DFT results

| crystal | symmetry | system | method | remark | result |
|---|---|---|---|---|---|
| ordered CdS0.8Se0.2 | Cm | N on the S site (NS) (site 1 of 4), 1 out of 12 | DFT (r2SCAN) | doubtful: the moment doesn't fit the electron count, so bands are partly filled on this k-mesh | cell spin magnetic moment 0.554 μB; maximum site-projected spin moment 0.151 μB |
| Y2TeO6 | R-3 | neutral H interstitial, 36-atom cell | LAK | - | cell spin magnetic moment 1 μB; maximum site-projected spin moment 0.234 μB |
| ordered WS0.25Se1.75 | Pm | Bi on the Se site (BiSe) (site 6 of 7), doped with 7.14% bismuth | DFT (PBEsol) | doubtful | cell spin magnetic moment 0.249 μB; maximum site-projected spin moment 0.032 μB |
| InAs | - | neutral vacancy on the As sublattice (VAs), 32-atom host supercell | PBE+D3(BJ) | doubtful | cell spin magnetic moment 0.244 μB; maximum site-projected spin moment 0.029 μB |
| TlAlS2 | P63/mmc | Mn on the Al site (MnAl), 1 out of 8 | B3LYP | - | cell spin magnetic moment 4 μB; maximum site-projected spin moment 3.954 μB |
| calcite-type InBO3 | R-3c | N on the O site (NO), doped with 4.17% nitrogen | DFT (r2SCAN) | - | cell spin magnetic moment 1 μB |
| SbNi2AlO6 | R3 | Sn substituting for Al, 1 in 4 | DFT (PBE) | doubtful | cell spin magnetic moment 0.347 μB; maximum site-projected spin moment 1.472 μB |
| Hf3Ti3N4O6 | Amm2 | Cl substituting for O (next to 4 Ti), 8.33% Cl | DFT-LDA | doubtful | cell spin magnetic moment 0.215 μB; maximum site-projected spin moment 0.035 μB |
| wurtzite CdTe | - | Mn on the Cd site (MnCd), 5.56% Mn-doped, under +1.6% (0001) epitaxial strain | PW91 | - | cell spin magnetic moment 5 μB; maximum site-projected spin moment 4.383 μB |
| GaAl5N6 | P31m | Cd on the Al site (CdAl) (site 2 of 2), doped with 6.67% cadmium | hybrid DFT (HSE06) | doubtful | cell spin magnetic moment 1 μB |
| Zn2SiO4-II | - | neutral vacancy on the Zn sublattice (VZn), 28-atom host supercell | PBE+D2 | - | cell spin magnetic moment 2 μB; maximum site-projected spin moment 0.192 μB |
| MgZn3S2Se2 | P3m1 | Cu substituting for Zn (next to 4 Se), 1 in 12 | WC | doubtful: the moment doesn't fit the electron count, so bands are partly filled on this k-mesh | cell spin magnetic moment 0.554 μB; maximum site-projected spin moment 0.177 μB |
| ZnSnSi2O7 | C2 | Sb substituting for Si, 1 in 6 | DFT (PBE) | doubtful | cell spin magnetic moment 0.925 μB |
| Ruddlesden–Popper Zr2Ba3O7 | - | neutral vacancy on the O sublattice (VO) (site 2 of 3), 24-atom host supercell | DFT (PBEsol) | doubtful | cell spin magnetic moment 0.125 μB; maximum site-projected spin moment 0.005 μB |
| ordered Sc0.875Al0.125N | C2/m | neutral vacancy on the Sc sublattice (VSc) (site 1 of 4), 32-atom host supercell | RPBE | doubtful: the moment doesn't fit the electron count, so bands are partly filled on this k-mesh | cell spin magnetic moment 0.511 μB; maximum site-projected spin moment 0.086 μB |
| MnZrO3 | R-3 | neutral Mn interstitial, 40-atom cell | DFT (PBEsol) | - | cell spin magnetic moment 3 μB; maximum site-projected spin moment 3.913 μB |
| ordered Mg0.8Zn0.2O | C2/m | Li on the Mg site (LiMg) (site 1 of 2), doped with 8.33% lithium | DFT (PBEsol) | doubtful: the moment doesn't fit the electron count, so bands are partly filled on this k-mesh | cell spin magnetic moment 0.716 μB; maximum site-projected spin moment 0.073 μB |
| hexagonal CsMgCl3 | P63/mmc | neutral Cl vacancy, 30-atom cell | DFT (PBE) | - | cell spin magnetic moment 0.999 μB; maximum site-projected spin moment 0.047 μB |
| ordered Mg0.4Zn0.6S | R3m | Sb on the Mg site (SbMg) (site 2 of 2), 1 out of 8 | DFT (PBEsol) | - | cell spin magnetic moment 1 μB; maximum site-projected spin moment 0.201 μB |
| ordered In0.75Al0.25N | Cm | Si on the N site (SiN) (site 3 of 4), 1 out of 16 | optB88-vdW | doubtful | cell spin magnetic moment 0.092 μB; maximum site-projected spin moment 0.038 μB |
| ordered Hf0.25Zr0.5Ti0.25O2 | I-4 | Bi on the Hf site (BiHf), 1 out of 4 | DFT (r2SCAN) | - | cell spin magnetic moment 1 μB; maximum site-projected spin moment 0.140 μB |
| ordered Mg0.8Cd0.2S | R3m | I on the S site (IS) (site 1 of 5), doped with 6.67% iodine | DFT (PBE) | doubtful: the moment doesn't fit the electron count, so bands are partly filled on this k-mesh | cell spin magnetic moment 0.556 μB; maximum site-projected spin moment 0.030 μB |
| GaBi2ScO6 | R3 | Ge on the Bi site (GeBi) (site 1 of 2), 1 out of 8 | DFT-LDA | - | cell spin magnetic moment 1 μB; maximum site-projected spin moment 0.484 μB |
| ordered PbZr0.5Ti0.5O3 | P4mm | In on the Pb site (InPb), 1 out of 6 | DFT (PBE) | - | cell spin magnetic moment 1 μB; maximum site-projected spin moment 0.171 μB |
| ordered Cd0.5Hg0.5Se0.5Te0.5 | R3m | Sb on the Se site (SbSe), 1 out of 7 | rSCAN | doubtful | cell spin magnetic moment 0.000 μB; maximum site-projected spin moment 0.000 μB |
| ordered Mg0.5Zn0.5O | R-3m | neutral vacancy on the Mg sublattice (VMg), 28-atom host supercell | PBE+D3 | - | cell spin magnetic moment 1.999 μB; maximum site-projected spin moment 0.192 μB |
| MgCoGeO4 | Imma | Sn substituting for Ge, 1 in 4 | DFT (PBEsol) | - | cell spin magnetic moment 0.000 μB; maximum site-projected spin moment 2.316 μB |
| GaAlN2 | Cm | neutral Ga vacancy (site 1 of 3), 24-atom cell | PBE+D3 | - | cell spin magnetic moment 3 μB; maximum site-projected spin moment 0.530 μB |
| MoSeS | P-3m1 | N on the S site (NS) (site 2 of 2), 1 out of 12 | vdW-DF-cx | doubtful | cell spin magnetic moment 0.137 μB; maximum site-projected spin moment 0.035 μB |
| ordered Na0.5Li0.5NbO3 | R3 | N on the O site (NO) (3-fold site), doped with 16.7% nitrogen | AM05 | - | cell spin magnetic moment 1 μB; maximum site-projected spin moment 0.558 μB |
| ordered Sn0.25Ge0.25Si0.5O2 | P1 | B on the Si site (BSi) (site 2 of 2), 1 out of 4 | DFT-LDA | - | cell spin magnetic moment 1 μB; maximum site-projected spin moment 0.284 μB |
| Ta2YLaO8 | P2 | neutral La interstitial (La_i), 24-atom host supercell | DFT (PBE) | doubtful: the moment doesn't fit the electron count, so bands are partly filled on this k-mesh | cell spin magnetic moment 0.583 μB; maximum site-projected spin moment 0.105 μB |